Computed values

## tetragonal Ag1 Ba5 Zn4 (P4/mmm)
DFT (PBEsol) results
density of states within about 0.2 eV of the Fermi level: 0.843 states/eV per atom
shear modulus (Hill average): 16.20 GPa
Young's modulus (Hill average): 40.00 GPa
elastic constant C11: 44.20 GPa
elastic constant C12: 15.80 GPa
elastic constant C13: 16.09 GPa

## 3R-WSe2 (R3m)
r²SCAN+D3(BJ) results
shear modulus (Hill average): 37.08 GPa
Young's modulus (Hill average): 90.26 GPa
elastic constant C11: 203.9 GPa
elastic constant C12: 43.11 GPa
elastic constant C13: 13.66 GPa
elastic constant C33: 48.46 GPa
observed: WSe2 (P63/mmc): Young's modulus = 258.6 GPa (monolayer)